Calculated properties

The band of the Zr-O stretch of O bonded to two Hf and Zr (mixed with the skeletal bend at Hf bonded to Cl and six O; one mode per cell) at the reacting site after the step O-H* + ZrCl4 → O-ZrCl3* + HCl on hydroxylated monoclinic HfO2(-111), with 2.3 terminal OH and 2.3 bridging OH per nm² (1.3 nm² cell) was studied in rev-vdW-DF2 (remark: not checked against measurements; the product may have lower forms), where its absolute IR intensity A per cell (E-field perpendicular to the surface) equals 95 km/mol.
diffusion of the pair of substitutional Mg and a vacancy on Si sites along the (114)[1-10] symmetric tilt grain boundary in C11b WSi2 was studied in PBEsol (remark: not checked against measurements), where its energy barrier to migration along [1$\bar{1}$0] equals 2.54 eV, its energy barrier to migration along [22$\bar{1}$] equals 4.43 eV and its lowest-direction migration energy relative to bulk equals 1.71 eV.
Within r²SCAN ΔSCF on r²SCAN+rVV10 geometries, an N atom (bonded to 2 C and Hf) of intact adsorbed Hf(NMe2)4 on bare hexagonal La2O3(0001) (coverage 0.83 per nm²) (remark: its lab check passed, but had no case like this; a little less sure, as it converged slowly) is found to have a N 1s BE (vs. E$_{vac}$ of the adsorbate-free surface, one-point calibration to experiment) of 401.77 eV.
Within HSE06 on r²SCAN+rVV10 geometries, polar o-ZrO$_{2}$ with 6.25% of the cations replaced by Ga and 1.56% of the O sites left vacant as compensation (-3% biaxial strain relative to the polar phase's (001) plane, lowest-energy orientation for this phase, one Zr$_{30}$Ga$_{2}$O$_{63}$ SQS cell) (remark: not checked against measurements) is found to have an energy relative to the polar orthorhombic Pca2_1 film of -54.4 meV per formula unit.
An O atom (neighbours Ga at 2.00 Å (which has 5 O), In at 2.09 Å (5 O), In at 2.15 Å (5 O), In at 2.36 Å (6 O)) in amorphous In-Ga-Zn oxide (In:Ga:Zn = 10:1:1) (defect-free, quenched sample 6, 1 eV broadening, energy scale calibrated to ZnO's measured peak) was studied in r²SCAN with a full core hole (remark: not checked against measurements; a learned potential made the glass), where its O K-edge absorption cross section at the 1st of 2 peaks equals 1.02 Mb and its σ$_{abs}$ at O K-edge peak 2 of 2 equals 0.79 Mb.
Within r²SCAN+rVV10 on r²SCAN geometries, the recoil ejection of Si from the surface of NH$_{2}$- and NH-bearing amorphous Si$_{3}$N$_{4}$ in reconstructed form, with HF added at 3.4 per nm² (kick along the outward normal to the Si atom and not to its ligands, which has 3 Si-N and 1 Si-F bonds to the surface or its ligands and lies 2.02 Å below the highest atom, 1.16 nm² cell at 0 K) (remark: not checked against measurements; a learned potential made the glass) is found to have an energy to remove a neutral Si atom to infinity without relaxation of 18.91 eV.
Within transition-state theory on r²SCAN+rVV10, Co/Ir(111) (single adatom, B step, triangular microfacet) (remark: this method missed its lab check on barriers) is found to have a hop-over (roll-over) step-descent rate per path at 25 °C of 360000 s⁻¹, a hop-over (roll-over) step-descent rate per path at 100 °C of 8.4e+06 s⁻¹, a hop-over (roll-over) step-descent rate per path at 250 °C of 3e+08 s⁻¹ and a hop-over (roll-over) step-descent rate per path at 400 °C of 2.2e+09 s⁻¹.
Within rev-vdW-DF2, the reaction cyclo[CH2CHCHCHCHCH]* → C6H6* + H* on Mo/Si-terminated tetragonal MoSi2(110) is found to have a d$_{TS}$(C-H), breaking bond of 1.41 Å, a TS imaginary mode frequency with a frozen slab (absolute value) of 633 1/cm, a q$_{ads}$(TS), net Bader charge of -0.32 e and a ΔZPE‡ (forward) of -0.18 eV.
Within ωB97M-V/SMD//B3LYP-D4, the first-formed intermediate en route to Si-N bond rupture when HF attacks SiF$_{3}$-NHSiH$_{3}$ (a cluster representing silicon nitride) in water (4 further explicit waters, etchant at 1 mol/L, associative path; at this point: adduct) is found to have a Wiberg bond index of the Si–N bond to the leaving group of 0.75, an IAO-derived charge of the silicon center of 2.00 e and a leaving N atom charge (IAO) of -1.19 e.
Within LDA, a bilayer of HfSSe (S-Hf-Se from the bottom) on GaSe in AbbA BcA stacking (sites lettered from the bottom, anions in capitals, strained to a common lattice) (remark: not checked against measurements) is found to have a computed VBM–CBM gap of 0.64 eV.
Within rev-vdW-DF2//r²SCAN+rVV10, the reaction O-H* + In(acac)3 → O-In(acac)2* + Hacac (first ligand exchange) on (101) face of α-cristobalite (SiO$_{2}$) bearing 4.9 single silanols (≡Si–OH) per square nanometre (1.63 nm² supercell) (remark: r2SCAN+rVV10 missed its lab check on barriers; a higher saddle may lie on the way) is found to have an E$_{a}$ (from the adsorbed state) of 0.37 eV, an E$_{TS}$ relative to the separated reactants of -1.03 eV, an E(TS) − E(adsorbed products) of 0.27 eV and an overall energy barrier including desorption (largest rise from any state to a subsequent one) of 0.85 eV.
an additional Ar atom in a-Ta$_{36}$Si$_{14}$N$_{50}$ (mean over cells, most stable site half filled in equilibrium with ideal Ar gas) was studied in r2SCAN (remark: not checked against measurements; the glass itself settled at a site, which makes this unsure; a most stable site has a host atom moved to another place, and a lower one may have been missed; a learned potential made the glass), where its log₁₀[p$_{gas}$(25 °C)/bar] equals 53.5, its log₁₀[p$_{gas}$(100 °C)/bar] equals 44.1 and its log₁₀[p$_{gas}$(400 °C)/bar] equals 27.4.
Mo(111) with one top-layer Mo atom replaced by Ta was studied in r²SCAN+rVV10 on rescaled rev-vdW-DF2 geometries (remark: the same calculation in rev-vdW-DF2 missed its lab check on pure metals), where its Ta_Mo defect formation energy with chemical potentials from solid Ta and solid Mo equals -0.17 eV and its segregation energy E$_{seg}$ with respect to the same type of site at a depth of 5.2 Å (negative if this site is favoured) equals 0.22 eV.
Within ωB97X-D3(BJ), the protolytic elimination of HBr from Ti(NH$_{2}$)Br$_{3}$ + NH$_{3}$ to form Ti(NH$_{2}$)$_{2}$Br$_{2}$ in the gas phase is found to have an entropy change of the reaction at 298 K and 1 bar of -12.9 J/(mol K) and a ΔZPE_rxn of -10.0 kJ/mol.
the gas-phase dissociative ionization e⁻ + BMe2(OPh) → BMe2 + OPh⁺ + 2 e⁻ was studied in PBE0-D3(BJ)//ωB97X-D3(BJ) (remark: not checked against measurements), where its thermochemical threshold at 0 K equals 13.57 eV.
Ti–N bond cleavage in TiF$_{3}$-NHTi(OH)$_{3}$ (a cluster model of an oxidized titanium nitride surface) by HF$_{2}$⁻ in aqueous solution (3 added explicit waters, c(etchant) = 1 mol/L, via initial addition of the new group to the metal) was studied in ωB97M-V/C-PCM//B3LYP-D4 (remark: this method missed its lab check; the metal has fewer neighbors than in many solids, so may react far more easily than its film; the metal may hold too few waters; ωB97M-V's barriers on metals are below measured ones; forms with a further bridge, which can be much lower, were left out), where its activation free energy at 25 °C (largest rise from the reactants or any earlier minimum) equals 49.2 kJ/mol and its log₁₀(k$_{TST}$/s⁻¹) per bond (25 °C, [etchant] = 1 M) equals 4.2.